| Compound | Space group | System | Method | Remark | Result |
|---|---|---|---|---|---|
| AuCu4In intermetallic | F-43m | Cd_In, site fraction 1/4 | r²SCAN | - | electronic DOS in a window of about ±0.4 eV centered on the Fermi energy 0.322 states/eV per atom |
| SrCaInN (strontium calcium indium nitride) | Cmcm | (001) slab, film thickness 9.9 Å | HSE | - | electronic DOS in a window of about ±0.2 eV centered on the Fermi energy 0.357 states/eV per atom |
| Al4N3P | Cmc21 | H_i^0, relative to the pure elements, supercell of 48 atoms | GGA-PBEsol | - | energy of formation 1.4 eV |
| YPdAuAg intermetallic | I-4m2 | (100) slab, film thickness 4.2 Å | MS1 | - | work function φ 4.0 eV |
| Au5Ag6Sn intermetallic | Immm | (001) slab, film thickness 18.4 Å | HSE12s | - | work function φ 4.4 eV |
| Sn4PtS3Se7 | Cm | 2D sheet, number of layers: 2 | HISS | - | computed energy band gap 1.7 eV |
| MgAu2AgAl2 intermetallic | P-3m1 | - | PET-MAD-S 1.6 (machine-learned potential) | without LO-TO splitting | maximum zone-center phonon frequency (no LO-TO splitting) 264 cm⁻¹ |
| CaMg5Ga2 | Immm | (010) surface, 12.6 Å film | SevenNet-0 (machine-learned potential) | - | specific surface energy 0.5 J/m² |